Simulation summary

Compound	Space group	System	Functional	Remark	Calculated band gap [eV]
gold difluoride	Cmce	-	rVV10	-	0.00
Sr₆AgPt	R3̄	-	GGA-PBEsol	-	0.00
Ir2Cu3Al3	P3m1	(11-20) surface, 10.4 Å film	HSE	-	0.00
Pb₂Cd₂S₃Te	Cm	(0 1 0) face, 8.2 Å thin film	HSEsol+SOC	doubtful: the cells may differ in a second way, such as a distortion that only some of them made, so their differences needn't come from the stated change	1.91